Computed values

Formula & Symmetry & Case & Functional & Result & experimental value \\
\hline
Hf$_{4}$RhZr & No. 123 & (110) face, 9.1 Å slab & DFT-PBEsol & calculated band gap E$_{g}$ 0.00 eV & - \\
HfRh$_{6}$Sb & No. 123 & neutral vacancy on the antimony sublattice, vs. pure elements, 32 atoms/cell & DFT-PBEsol & defect formation enthalpy ΔH$_{f}$ 3.96 eV & - \\
Cu$_{5}$PtSc$_{6}$ & No. 65 & - & DFT-PBEsol & bulk modulus K 106 GPa & - \\
L12 MnPt3 & Pm-3m & - & OFR2 & electronic density of states near the Fermi level (within about 0.4 eV) 0.775 states/eV per atom; degree of spin polarisation around E$_{F}$ 27.41 %; maximum atom-resolved spin moment 3.864 Bohr magnetons & ordered moment 3.72 μB (for Mn, Mn site, incompletely ordered alloy, polarized neutron diffraction) \\